DFT results

c-In2O3, Mg-Al pair (Mg(In)–Al(In)), charge 0, spin 1/2, on the In site with 6 O at a mean 2.18 Å and the In site with 6 O at a mean 2.19 Å, about C1 symmetry, nucleus: In with 6 O at 2.10 to 2.28 Å, 4.67 Å from the atom with the most spin
functional: DD-PBE0 on HSE06 geometries
remark: a lower, rearranged state exists; the isotropic part lacks core polarization
Fermi contact hyperfine parameter a of ¹¹⁵In: -51.9 MHz
¹¹⁵In anisotropic HF coupling A_aniso (A∥ = A_iso + 2A_aniso): 3.40 MHz

zinc-blende InP (space group F-43m), Si on In's site next to interstitial H, charge +1, spin 1/2, about C3v symmetry, nucleus: In with 4 P at 2.55 to 2.56 Å, 6.23 Å from the atom with the most spin, mean of 3 alike
functional: r2SCAN on HSE06 geometries
remark: this charge is never the stable one; the isotropic part lacks core polarization; in a test radical the isotropic part was over 25% off the all-electron value
Fermi contact hyperfine parameter a of ¹¹⁵In: 31.3 MHz
¹¹⁵In anisotropic HF coupling A_aniso (A∥ = A_iso + 2A_aniso): 2.18 MHz

InGaZnO4 (space group P2/m, #10), W-for-Ga substitution, Ga and Zn ordered in rows, charge +2, spin 1/2, about Cs symmetry, nucleus: In with 6 O at 2.15 to 2.32 Å, 3.73 Å from the atom with the most spin
functional: DD-PBE0 on HSE06 geometries
remark: sensitive to the k-mesh; the isotropic part lacks core polarization
Fermi contact hyperfine parameter a of ¹¹⁵In: 78.5 MHz
¹¹⁵In anisotropic HF coupling A_aniso (A∥ = A_iso + 2A_aniso): 3.94 MHz